Simulation summary

* thermal atomic layer deposition of copper on Cu(111) from Cu(dmap)2 and HCOOH, dosed in that order, doses: 10 Pa for 2 s then 100 Pa for 10 s, with 5 s purges, dmap: 1-dimethylamino-2-propoxide: a mean-field microkinetic model on r2SCAN+rVV10//rev-vdW-DF2 (worse than guessing on published processes) (remark: this model missed its lab check; deposition by the precursor itself is probably false at low temperatures; the precursor already loosens a ligand as it lands; the model has no sink for the precursor's carbon, so any that stays limits growth; unlimited, CVD-like growth from an endless supply of gas) net GPC (Cu, 100 °C) 320 atoms/nm², net GPC (Cu, 200 °C) 5500 atoms/nm², net GPC (Cu, 300 °C) 82000 atoms/nm²